DFT results

GGA-PBEsol predicts that orthorhombic Co2Ni2Cu3 (space group Imm2, no. 44) (remark: without LO-TO splitting) has a highest Γ-point phonon frequency of 286 cm⁻¹.